Calculated properties

B2 PdZr, compare: structure
functional: BEEF-vdW against the same structure
energy in BEEF-vdW above the lower structure in its try's report: 48 meV per atom